Computed values

theta-CuGa2 in P4/mmm, (001) surface, 5.8 Å film by DFT (LDA) => calculated band gap 0.0 eV
tetragonal CaLiSb in P4/nmm, no. 129, Bi substituting for Sb (Bi$_{Sb}$), under +1% of biaxial strain in the (001) plane (on the ordered crystal's own axes), 1 in 8 by DFT-PBEsol => unit-cell parameter a 4.525 Å, unit-cell edge length c 7.237 Å, mean dopant–neighbour distance over the 9 closest atoms 3.086 Å, lattice volume change on a per-atom basis 0.488 %
orthorhombic Ge$_{2}$NiPt in Pmc2$_{1}$, no. 26 by DFT (LDA) => near-Fermi-level density of states (DOS, window half-width ≈ 0.2 eV) 0.303 states/eV per atom
(11$\bar{2}$0) trigonal AlAs$_{3}$GaIn surface in P3m1, no. 156, 4.2 Å film by PBEsol+D3 => EA 3.7 eV
HfTa2Si6 in C222, (001) surface, 19.9 Å film by PET-OMat-S (machine-learned potential) => surface formation energy 1.9 J/m²
trigonal SeTe$_{2}$Zn$_{3}$ in P3m1, no. 156 by PET-OMAD-S (machine-learned potential) => E$_{f}$ -0.5 eV/atom
(001) bcc Nb surface, 16.5 Å film by DFT-r2SCAN => near-Fermi-level density of states (DOS, window half-width ≈ 0.2 eV) 1.286 states/eV per atom
orthorhombic Ge$_{2}$O$_{8}$SiSn in Pmmm, no. 47 by DFT-PBE => density 5.759 g cm⁻³, average nearest-neighbor distance 1.889 Å, unit-cell parameter a 2.941 Å, unit-cell parameter b 6.413 Å, unit-cell edge length c 6.421 Å, average distance from Ge to its 6 nearest neighbors 1.930 Å
hexagonal GeSiTi$_{2}$ in P$\bar{6}$m2, no. 187 by DFT-PBEsol => frequency of the lowest Γ-point optical mode (negative values denote imaginary frequencies) 179.6 cm^-1
CuInTe2 in C2/m, (010) surface, 6.2 Å film by PET-OMAD-S (machine-learned potential) => surface formation energy 0.5 J/m²
orthorhombic CoNiSi$_{2}$ in Pmn2$_{1}$, no. 31, under -1.5% of biaxial strain in the (100) plane (on the ordered crystal's own axes) by DFT (LDA) => near-Fermi-level density of states (DOS, window half-width ≈ 0.4 eV) 0.311 states/eV per atom
Mo3CrN4 in P-3m1, (10-10) surface, 4.9 Å film by DFT (LDA) (remark: doubtful) => work function Φ 5.4 eV